DFT results

Within PET-OMat-S (machine-learned potential), BaPtAuAsSb [P4/nmm] is found to have a highest Γ-point phonon frequency of the simulation cell of 178.5 cm^-1.
Cd2Cs3O8Ti2Tl [P-4] was studied in MACE-MPA-0 (machine-learned potential), where its highest Γ-point phonon frequency of the simulation cell equals 731.8 cm^-1.
MnSe3Sn4Te2 [Cm] was studied in MACE-MPA-0 (machine-learned potential), where its highest Γ-point phonon frequency of the simulation cell equals 161.9 cm^-1 and its alloy formation enthalpy from the I4 parent compounds MnSn4Te5 and MnSn4Se5 equals 11.05 meV/atom.
Within r²SCAN, willemite-type zinc orthogermanate is found to have a highest Γ-point phonon frequency of the simulation cell of 797.6 cm^-1.
Ag7La2Zn [Amm2] was studied in PET-OMat-S (machine-learned potential), where its highest Γ-point phonon frequency of the simulation cell equals 200.3 cm^-1.
ordered Si0.75Ge0.25 [Fmm2] was studied in r²SCAN, where its highest Γ-point phonon frequency of the simulation cell equals 508.9 cm^-1 and its enthalpy of mixing ΔH_mix with respect to pure I4/mmm silicon and I4/mmm germanium equals 7.733 meV/atom.
PtTi4Zr [Cmmm] was studied in PET-OMat-S (machine-learned potential), where its highest Γ-point phonon frequency of the simulation cell equals 258.2 cm^-1 and its alloy formation enthalpy from the Cmmm parent compounds Ti5Pt and Zr5Pt equals -3.839 meV/atom.
GaO3Sc [R-3] was studied in GGA-PBEsol, where its highest Γ-point phonon frequency of the simulation cell equals 652.7 cm^-1.
Within PET-OMAD-S (machine-learned potential), Br4Cl4Cu2InTl3 [Amm2] is found to have a highest Γ-point phonon frequency of the simulation cell of 259.3 cm^-1.
Within SevenNet-0+D3(BJ) (machine-learned potential), BaCa3La2Nb2O12 [Pm] is found to have a highest Γ-point phonon frequency of the simulation cell of 736.2 cm^-1.
Within GGA-PBEsol, ordered CdSe0.5S0.5 [P-4m2] is found to have a highest Γ-point phonon frequency of the simulation cell of 270.7 cm^-1 and an alloy formation enthalpy from the F-43m parent compounds CdS and CdSe of 5.753 meV/atom.
Within rigid-ion Morse (force field), CaGe8Mg3O20 [Pm] is found to have a highest Γ-point phonon frequency of the simulation cell of 950.3 cm^-1 and an alloy formation enthalpy from the Pbam parent compounds CaGe2O5 and MgGe2O5 of 2.666 meV/atom.
Within PET-OMat-S (machine-learned potential), Na2PdCrF7 [Imma] is found to have a highest Γ-point phonon frequency of the simulation cell of 534.1 cm^-1.
Within GGA-PBEsol, Cs2SiF6 (cesium silicofluoride) [Fm-3m] is found to have a highest Γ-point phonon frequency of the simulation cell of 708.5 cm^-1.
AgCl5FTe [I4mm] was studied in PET-MAD-S 1.6 (machine-learned potential), where its highest Γ-point phonon frequency of the simulation cell equals 406.0 cm^-1.
Br3Cl3HgInTl [P1] was studied in GGA-PBEsol (remark: doubtful: two programs disagree under PBEsol), where its highest Γ-point phonon frequency of the simulation cell equals 260.3 cm^-1 and its longitudinal sound velocity vl (polycrystalline) equals 2.054 km s⁻¹.
AgBr4CsCuLi [C2] was studied in MACE-MPA-0+D3(BJ) (machine-learned potential), where its highest Γ-point phonon frequency of the simulation cell equals 308.0 cm^-1.
As2CsO8Ta [C2/m] was studied in SevenNet-l3i5 (machine-learned potential), where its highest Γ-point phonon frequency of the simulation cell equals 955.3 cm^-1.
Ba2LaRuS6 [Fm-3m] was studied in SevenNet-l3i5 (machine-learned potential) (remark: not the ground state), where its highest Γ-point phonon frequency of the simulation cell equals 406.6 cm^-1.
ordered Hf0.25Zr0.75O2 [P422] was studied in GGA-PBEsol, where its highest Γ-point phonon frequency of the simulation cell equals 700.0 cm^-1.
La2Si2O7 (lanthanum pyrosilicate) [C2/m] was studied in MACE-MPA-0 (machine-learned potential), where its highest Γ-point phonon frequency of the simulation cell equals 991.0 cm^-1.
Ge3S4Se4Sn [P222] was studied in PET-MAD-S 1.6+D3(BJ) (machine-learned potential) (remark: doubtful: it relaxed to a cell whose proportions differ from the given one's by over 8%), where its highest Γ-point phonon frequency of the simulation cell equals 441.1 cm^-1 and its alloy formation enthalpy from the Pccm parent compounds SnSSe and GeSSe equals 8.253 meV/atom.
Within rigid-ion Morse (force field), BaMgO6Zr2 [I-42m] is found to have a highest Γ-point phonon frequency of the simulation cell of 934.7 cm^-1.
Sb2Te2Se [Cm] was studied in BEEF-vdW, where its highest Γ-point phonon frequency of the simulation cell equals 174.5 cm^-1 and its alloy formation enthalpy from the R-3m parent compounds Sb2Te3 and Sb2Se3 equals 7.084 meV/atom.
Cu4RhTa [F-43m] was studied in GGA-PBEsol, where its highest Γ-point phonon frequency of the simulation cell equals 401.5 cm^-1, its Poisson's ratio from the Hill-averaged bulk and shear moduli equals 0.316, its longitudinal sound velocity vl (polycrystalline) equals 5.356 km s⁻¹, its polycrystalline shear wave velocity equals 2.776 km s⁻¹ and its ΘD (elastic) equals 399.4 K.
Within PET-OMat-S (machine-learned potential), Ba3Bi2S8 [P-3m1] is found to have a highest Γ-point phonon frequency of the simulation cell of 362.1 cm^-1.
BaSr2Lu2O5Te [I4mm] was studied in MACE-MPA-0 (machine-learned potential), where its highest Γ-point phonon frequency of the simulation cell equals 691.8 cm^-1 and its alloy formation enthalpy from the P4/mmm parent compounds Sr3Lu2O5Te and Ba3Lu2O5Te equals -3.141 meV/atom.
Within GGA-PBEsol, Bi2La2O4SeTe [Pm] is found to have a highest Γ-point phonon frequency of the simulation cell of 439.5 cm^-1 and an alloy formation enthalpy from the P21/m parent compounds LaBiO2Se and LaBiO2Te of 10.37 meV/atom.
Within SevenNet-0 (machine-learned potential), Hf7TiCo4Au4 [Cm] is found to have a highest Γ-point phonon frequency of the simulation cell of 199.2 cm^-1.
HfO16W4Zr [C2/m] was studied in PET-MAD-S 1.6+D3(BJ) (machine-learned potential) (remark: doubtful: it relaxed to a cell whose proportions differ from the given one's by over 8%), where its highest Γ-point phonon frequency of the simulation cell equals 1026 cm^-1 and its alloy formation enthalpy from the C2/m parent compounds ZrW2O8 and HfW2O8 equals -0.013 meV/atom.
AuBr4CuI2Rb2 [Fmmm] was studied in PET-OMat-S (machine-learned potential), where its highest Γ-point phonon frequency of the simulation cell equals 296.6 cm^-1.
Within rVV10, Pb4Cd2O4BrCl3 [P1] is found to have a highest Γ-point phonon frequency of the simulation cell of 460.2 cm^-1 and an alloy formation enthalpy from the C2/m parent compounds Pb2CdO2Cl2 and Pb2CdO2Br2 of 1.932 meV/atom.